Simulation summary

We ran PBE0 on Al$_5$GaP$_6$ (Pmm2, no. 25) and found that its calculated band-gap energy is 3.02 eV.
We ran DFT-PBEsol on an oxygen-on-nitrogen substitution (ON) in Ti$_2$CN (I4$_1$/amd, no. 141) (1 out of 8) and found that its DOS within ~0.4 eV of E$_F$ is 0.306 states/eV per atom.
We ran DFT-PBE on a (100)-oriented surface of Pd$_4$S (P$\bar{4}$2$_1$c, no. 114) (7.8 Å thin film) and found that its nearest-neighbor distance averaged over all atoms is 2.273 Å, its height difference between the highest and lowest nuclei in the film is 6.991 Å and its minimum distance between any two atoms is 2.207 Å.
When a neutral missing nitrogen atom (VN) (next to 6 Sc) in Y$_2$Sc$_3$N$_5$ (I4/mmm, no. 139) (50-atom supercell, elemental reference states) is calculated with DFT-PBE, the formation energy is 2.93 eV.